DFT results

With hybrid DFT (HSE06), we obtain for the (Hᵢ–Hᵢ) defect complex in monoclinic zirconium oxide (P2₁/c, #14) (charge -1, spin 1/2, about C1 symmetry, nucleus: Zr with 7 O at 2.11 to 2.29 Å and 1 H at 2.40 Å, with the most spin) (remark: not checked against measurements; this charge is never the stable one; the sign means little, as η is near 1) a quadrupolar coupling constant of ⁹¹Zr of 16.3 MHz and an asymmetry of the EFG tensor of 0.99.
With PBEsol on HSE06 geometries, we obtain for the (V(O)–V(O)) defect complex in hafnium zirconate (Pc, #7) (polar orthorhombic phase, Hf and Zr in alternate (001) planes, charge -1, spin 1/2, on the O site with 2 Hf and 2 Zr at a mean 2.19 Å and the O site with 2 Hf and 2 Zr at a mean 2.19 Å, about C1 symmetry, nucleus: Zr with 5 O at 2.12 to 2.28 Å, with the most spin) (remark: not checked against measurements; this charge is never the stable one) a quadrupolar coupling constant of ⁹¹Zr of -25.5 MHz.